First-principles data

Q: What does HISS give for self-trapped holes (a peroxide at charge +2) in amorphous In-Ga-Zn oxide (In:Ga:Zn = 10:1:1) (on atoms within a few Å of an O site at the top of the valence band, originally bonded to Ga at 1.89 Å, In at 2.10 Å, In at 2.25 Å, In at 2.38 Å, Fermi level at the conduction band minimum, against the perfect film) (remark: a learned potential made the glass; not checked against measurements, and a related check on crystals missed; one site in one model; includes a lasting rearrangement of the glass)?
A: The defect formation energy, q = +2 is 3.41 eV.

Q: What does DFT-PBEsol give for Rh7B3 (space group P63mc) (r2SCAN structure)?
A: The Sharvin conductance per unit area through the (0001) plane is 0.485 ×10¹⁵ S/m², the Sharvin conductance per unit area through the (10-10) plane is 0.528 ×10¹⁵ S/m², the Sharvin conductance per unit area through the (11-20) plane is 0.529 ×10¹⁵ S/m² and the Sharvin conductance per unit area through the (10-11) plane is 0.526 ×10¹⁵ S/m².

Task: estimate the HSE06 ΔSCF on r²SCAN geometries result for boron-site carbon (CB) in h-BN (space group #194) (at the measured lattice, charge +1, atom: C with 3 N at 1.37 Å, part of the defect) (remark: such values missed their lab check).
Answer: C 1s binding energy minus that of carbon substituting for nitrogen in charge state -1 10.66 eV

Q: What does r²SCAN + T-matrix and Boltzmann transport give for silicon-site aluminum (AlSi) in zinc-blende GeSi (space group #216) (ordered structure, -1 charge state, electron-phonon scattering neglected) (remark: this method missed its lab check on dopants that give free carriers; the change in the bonds probably reaches beyond the atoms calculated; the real, disordered material conducts heat much less well)?
A: The defect concentration at which κ_latt(300 K) is 10% below its defect-free value is 3.1e+19 per cm³ and the defect concentration at which κ_latt(300 K) is 50% below its defect-free value is 4.8e+20 per cm³.

Q: What does DFT (LDA) give for wurtzite-structure GaN with 16.7% of its cation sites occupied by Y (cell and ions relaxed to zero stress, one Ga40Y8N48 SQS cell, single ferroelectric domain) (remark: not checked against measurements)?
A: The C11 is 290 GPa, the C12 is 137 GPa, the C13 is 119 GPa, the C33 is 284 GPa and the C44 is 75 GPa.

Q: What does scalar-relativistic Hartree-Fock give for an isolated neutral Rb–Zr atom pair (lowest electronic state found, head-on collision, vs. center-of-mass energy) (remark: not checked against measurements)?
A: The distance of closest approach at 1 eV is 2.726 Å, the distance of closest approach at 3 eV is 2.279 Å, the distance of closest approach at 10 eV is 1.873 Å, the distance of closest approach at 30 eV is 1.540 Å, the distance of closest approach at 100 eV is 1.196 Å and the distance of closest approach at 300 eV is 0.909 Å.

Task: estimate the rev-vdW-DF2 result for the reaction 3 RhSi(s) + RhH(PF3)4(g) → 4/3 Rh2P(s) + 4/3 RhP2(s) + 3 SiF4(g) + 1/2 H2(g) (remark: this method missed its lab check, putting depositions too far uphill).
Answer: electronic energy change of the reaction, ΔE -9.03 eV, reaction free energy at 200 °C with each gas at 1 bar -10.51 eV, reaction free energy at 300 °C with each gas at 1 bar -10.79 eV and reaction free energy at 400 °C with each gas at 1 bar -11.06 eV

Q: What does RPBE ΔSCF on r²SCAN+rVV10 geometries give for a surface Ta atom (bonded to 5 N, and to F of the adsorbate; 0.5 Å below the adsorbate-free surface's top heavy atom; one of 2 alike) beside reacted CF4 (split into CF2 (on Ta) and 2 × F (on Ta)) on bare cubic TaN(100), distorted (coverage 0.65 per nm²) (remark: its lab check passed, but had no case like this; the thin slab distorts; the surface is metastable, as it has a lower form; the slab is probably too thin, so it may be 0.4 eV off; other products may be lower)?
A: The XPS chemical shift of Ta 4f7/2 from the substrate component is 0.26 eV.

Task: estimate the DFT-r2SCAN result for Sr-substituted polar orthorhombic Hf0.5Zr0.5O2 with Sr on 6.25% of cation sites and 3.12% of the O sites vacant to compensate it (unstressed, one Hf15Zr15Sr2O62 special quasi-random structure, single-domain, long axis labelled 1, positive 3 along the polarization relative to the fluorite parent phase) (remark: not checked against measurements).
Answer: piezoelectric stress constant e33 -1.29 C m⁻², piezoelectric stress constant e31 -1.43 C m⁻², piezoelectric stress constant e32 -1.83 C m⁻², piezoelectric stress constant e15 -0.38 C m⁻² and piezoelectric stress constant e24 0.52 C m⁻²

Q: What does RPBE ΔSCF on r²SCAN+rVV10 geometries give for a Si atom (in H4NSi3; bonded to H and N, and to 2 Ru and Al of the surface) of reacted trisilylamine (split into H4NSi3 (on Al and Ru) and 5 × H (on Ru)) on clean RuAl(110) (adsorbed at an areal density of 1.00/nm²) (remark: its lab check passed, but had no case like this; other products may be lower)?
A: The BE(Si 2p3/2) relative to the Fermi edge with single-line experimental calibration is 99.37 eV.

Q: What does r²SCAN-D4//ωB97X-D3(BJ) give for the gas-phase dissociative electron attachment e⁻ + Si(OH)2(OMe)2 → Si(OH)(OMe)2⁻ + OH (remark: not checked against measurements)?
A: The thermochemical onset at 0 K is 4.42 eV.

Q: What does RPBE//rev-vdW-DF2 give for the WOCl4 + Zn → WOCl3 + ZnCl reaction with all species adsorbed on W(110) (remark: only an estimate, as no saddle converged; the top lies below the separated reactants or products)?
A: The barrier height from the separately adsorbed reactants is -0.03 eV.